Simulation summary

Within r2SCAN+D3(BJ)-ATM, Na₂MgSiS₄ (I4̄2m) is found to have a relative permittivity εr (electronic contribution, averaged over directions) of 4.271, a long-wavelength index of refraction (isotropic average) of 2.067 and a birefringence (ne − no) of 0.096. Within r2SCAN+D3(BJ)-ATM, La₂HfO₅ (C2/c) is found to have a relative permittivity εr (electronic contribution, averaged over directions) of 4.311 and a long-wavelength index of refraction (isotropic average) of 2.076. Within r2SCAN+D3(BJ)-ATM, BaSn₂O₃ (C2/c) (+0.75% shear deformation between [001] and [010]) is found to have a relative permittivity εr (electronic contribution, averaged over directions) of 5.400 and a long-wavelength index of refraction (isotropic average) of 2.324. Within r2SCAN+D3(BJ), RbK₂LaBr₆ (R3) (+1% (0001) biaxial strain, out-of-plane dimension fixed) is found to have a relative permittivity εr (electronic contribution, averaged over directions) of 2.520, a long-wavelength index of refraction (isotropic average) of 1.587 and a birefringence (ne − no) of -0.004. Ag₄IClBr₂ (I4̄) was studied in GGA-PBEsol (remark: doubtful), where its relative permittivity εr (electronic contribution, averaged over directions) equals 4.954 and its long-wavelength index of refraction (isotropic average) equals 2.226. Si3GeN4O2 (P1) was studied in r²SCAN, where its relative permittivity εr (electronic contribution, averaged over directions) equals 3.517 and its long-wavelength index of refraction (isotropic average) equals 1.875. Ca₄PbTe₅ (I4/mmm) (at 0.5 gigapascals) was studied in GGA-PBEsol (remark: doubtful), where its relative permittivity εr (electronic contribution, averaged over directions) equals 10.14 and its long-wavelength index of refraction (isotropic average) equals 3.185. K₂CaPbO₄ (P2/m) was studied in LDA (remark: doubtful), where its relative permittivity εr (electronic contribution, averaged over directions) equals 4.206 and its long-wavelength index of refraction (isotropic average) equals 2.051. Within r²SCAN, ZnCdInPN₄ (Pc) (remark: doubtful) is found to have a relative permittivity εr (electronic contribution, averaged over directions) of 5.712 and a long-wavelength index of refraction (isotropic average) of 2.390. Within AM05, SrMg₂Sb₂O₈ (R3̄) is found to have a relative permittivity εr (electronic contribution, averaged over directions) of 3.673, a long-wavelength index of refraction (isotropic average) of 1.917 and a birefringence (ne − no) of -0.025. Mg₂CdHgSe₄ (Pm) (+1.5% (100) biaxial strain, out-of-plane dimension fixed) was studied in GGA-PBEsol (remark: doubtful), where its relative permittivity εr (electronic contribution, averaged over directions) equals 6.464 and its long-wavelength index of refraction (isotropic average) equals 2.542. Within GGA-PBEsol, MgZn4S3Te2 (Imm2) (+2% uniaxial strain along [100]) (remark: doubtful) is found to have a relative permittivity εr (electronic contribution, averaged over directions) of 6.870 and a long-wavelength index of refraction (isotropic average) of 2.621. Within r2SCAN+D3(BJ), KB₂AsO₆ (R3̄) is found to have a relative permittivity εr (electronic contribution, averaged over directions) of 2.820, a long-wavelength index of refraction (isotropic average) of 1.679 and a birefringence (ne − no) of -0.198. Within LDA, CaMg₅P₄ (P3̄m1) is found to have a relative permittivity εr (electronic contribution, averaged over directions) of 8.749, a long-wavelength index of refraction (isotropic average) of 2.958 and a birefringence (ne − no) of 0.107. Within r²SCAN, LiTlCl₂ (Cmcm) is found to have a relative permittivity εr (electronic contribution, averaged over directions) of 3.419 and a long-wavelength index of refraction (isotropic average) of 1.849. Within GGA-PBEsol, NaHCl₂ (Pnnm) is found to have a relative permittivity εr (electronic contribution, averaged over directions) of 2.542 and a long-wavelength index of refraction (isotropic average) of 1.594. Within r²SCAN, ZnHgO₂ (C2/c) (ε_biax = -1.5% in the (001) plane) (remark: doubtful) is found to have a relative permittivity εr (electronic contribution, averaged over directions) of 6.187 and a long-wavelength index of refraction (isotropic average) of 2.487. Al₂In₂SnO₈ (C2/m) was studied in r²SCAN, where its relative permittivity εr (electronic contribution, averaged over directions) equals 3.366 and its long-wavelength index of refraction (isotropic average) equals 1.835. Rb₃TlCl₄ (I4/mmm) was studied in r2SCAN+D3(BJ)-ATM, where its relative permittivity εr (electronic contribution, averaged over directions) equals 2.683, its long-wavelength index of refraction (isotropic average) equals 1.638 and its birefringence (ne − no) equals -0.023. InGaAlSb3 (Cc) was studied in r²SCAN (remark: doubtful), where its relative permittivity εr (electronic contribution, averaged over directions) equals 13.31 and its long-wavelength index of refraction (isotropic average) equals 3.648. Within r²SCAN, stannite Ag2ZnSiSe4 (I-42m) (remark: doubtful) is found to have a relative permittivity εr (electronic contribution, averaged over directions) of 7.200 and a long-wavelength index of refraction (isotropic average) of 2.683. Na₂InGaH₄ (Amm2) was studied in SOGGA11 (remark: doubtful: the k-mesh, or the interpolation on it, may be too coarse), where its relative permittivity εr (electronic contribution, averaged over directions) equals 7.844. Within GGA-PBEsol, Li₂InCl₃ (Immm) is found to have a relative permittivity εr (electronic contribution, averaged over directions) of 3.984, a long-wavelength index of refraction (isotropic average) of 1.996 and a lowest optical phonon frequency at Γ (imaginary shown as negative) of 37.90 cm⁻¹. K₂YBiSeS₃ (Pm) was studied in r²SCAN, where its relative permittivity εr (electronic contribution, averaged over directions) equals 5.636 and its long-wavelength index of refraction (isotropic average) equals 2.374. Within GGA-PBEsol, Ba4SnGeSeS7 (P1) is found to have a relative permittivity εr (electronic contribution, averaged over directions) of 5.456 and a long-wavelength index of refraction (isotropic average) of 2.336. Within r²SCAN, AgIrS₂ (P3̄m1) (keeping the NaIrS₂ lattice) (remark: doubtful) is found to have a relative permittivity εr (electronic contribution, averaged over directions) of 14.49 and a long-wavelength index of refraction (isotropic average) of 3.806. Within GGA-PBEsol, brownmillerite-type Sr₂In₂O₅ (-1.6% strain applied along the [100] axis) (remark: doubtful) is found to have a relative permittivity εr (electronic contribution, averaged over directions) of 4.318 and a long-wavelength index of refraction (isotropic average) of 2.078. Pb2CdS3 (Immm) was studied in GGA-PBEsol (remark: doubtful), where its relative permittivity εr (electronic contribution, averaged over directions) equals 14.45 and its long-wavelength index of refraction (isotropic average) equals 3.801. Sc₂S₂Se (R3̄m) was studied in SG4, where its relative permittivity εr (electronic contribution, averaged over directions) equals 7.594, its long-wavelength index of refraction (isotropic average) equals 2.756 and its birefringence (ne − no) equals -0.733. Within EV93, Ga₂Ge₂O₇ (C2/m) is found to have a relative permittivity εr (electronic contribution, averaged over directions) of 3.602 and a long-wavelength index of refraction (isotropic average) of 1.898. Within GGA-PBEsol, CdZn₂S₃ (Cc) is found to have a relative permittivity εr (electronic contribution, averaged over directions) of 6.221 and a long-wavelength index of refraction (isotropic average) of 2.494. MgZrIrGa (F4̄3m) was studied in LDA (remark: doubtful), where its relative permittivity εr (electronic contribution, averaged over directions) equals 19.82 and its long-wavelength index of refraction (isotropic average) equals 4.452.